DFT results

hexagonal boron nitride, substitutional Nb on the B site (Nb(B)) / r²SCAN+rVV10 with HSE06 band edges / highest stable charge q: 2 e / lowest charge state that is stable: -2 e